ordered Ga0.875Al0.125Sb0.125P0.25As0.625 (Pm, monoclinic) was studied in r²SCAN (remark: doubtful: it includes the strain energy of another functional's geometry), where its energy relative to the composition-weighted average of Ga7AlP3As5 and Ga7AlSb3As5 in their Pm forms equals 11.49 meV per atom.